Computed values

According to PBEsol, Al₃CuAg₂ (space group P4/mmm) (lattice fixed to that of Rh₂CuAl₃) has a density of states within about 0.2 eV of the Fermi level of 0.273 states/eV per atom, an elastic constant C11 of 171.7 GPa, an elastic constant C12 of 234.9 GPa, an elastic constant C13 of 217.1 GPa, an elastic constant C33 of 190.0 GPa and an elastic constant C44 of 51.08 GPa.

At the HSE03 level, Ni₂PtMn (space group P4/mmm) shows a density of states within about 0.2 eV of the Fermi level of 0.296 states/eV per atom, a spin polarisation near the Fermi level of -40.22 % and a largest spin moment on one atom of 4.032 μB.

At the PBEsol level, CdCoMnSi (space group P4mm) shows a density of states within about 0.2 eV of the Fermi level of 0.391 states/eV per atom, a mean Fermi velocity of 4.188 10⁵ m/s, a spin polarisation near the Fermi level of 0.91 % and a largest spin moment on one atom of 2.430 μB.

At the vdW-DF-cx level, NbTiN₂ (space group P4/mmm) (-0.8% equibiaxial strain in (001)) shows a density of states within about 0.2 eV of the Fermi level of 0.471 states/eV per atom, a mean Fermi velocity of 7.662 10⁵ m/s and a mean in-plane stress, positive in tension of -5.996 GPa.